Calculated properties

Compound & Symmetry & Case & Functional & Remark & Nearest-neighbor K-Se distance (charge state -3) [angstrom] & Displacement of K from the lattice site in charge state -3 [angstrom] \\
\hline
2H-MoSe$_2$ & No. 194 & point defect $\mathrm{K_{Mo}}$ & r2SCAN+rVV10 & this charge state isn't settled & 2.79 & 0.04 \\